Computed values

GGA-PBEsol predicts that Ni at the Σ7 (0001) twist grain boundary in hcp Ru (0.75 solute atoms per nm²) (remark: the same calculation in r2SCAN missed its lab check) has an energy change on moving the solute from its most stable bulk Ru site to the most stable segregation site (negative if bound) of -0.39 eV. RPBE predicts that indium diffusion along the CSL heterointerface of Ru(0001) and Ti-terminated TiN(111) (matched at 16:13 surface cells, rotated by 13.9°, TiN strained by 0.3% and 0.3%) (remark: the same calculation in r2SCAN missed its lab check; an idealized interface) has a segregation energy, E_seg, with respect to the most stable bulk site in Ru (negative for attraction) of -0.71 eV.